Formula; Case; Theory; Remark; Formation energy in charge state +3 [eV]; Formation energy in charge state +2 [eV]; Formation energy in charge state +1 [eV]; Formation energy in charge state 0 [eV]; Formation energy in charge state -1 [eV]
amorphous Ta2O5; interstitial Ag, mean over sites, Fermi level at the valence band's top, against fcc Ag; DFT-r2SCAN; "the same calculation in HSE06 failed its lab check; a learned potential made the glass"; -2.26; -2.15; -1.67; 2.15; 5.69